Simulation summary

rhombohedral CaSiB2O6 (R-3) was studied in a learned potential, on a structure that the potential relaxed and DFT didn't, where its V_MLIP (MLIP-relaxed geometry, not DFT-relaxed) equals 9.32 Å³ per atom, its MLIP formation energy (MLIP-relaxed structure, no DFT relaxation) equals -3.045 eV/atom and its ML-potential decomposition energy (negative if stable, structure relaxed by the potential and not by DFT) equals 70 meV per atom. Within a learned potential, on a structure that the potential relaxed and DFT didn't, trigonal NaYZn2S4 (P-3m1) is found to have a V_MLIP (MLIP-relaxed geometry, not DFT-relaxed) of 21.19 Å³ per atom, a MLIP formation energy (MLIP-relaxed structure, no DFT relaxation) of -1.529 eV/atom and a ML-potential decomposition energy (negative if stable, structure relaxed by the potential and not by DFT) of 67 meV per atom.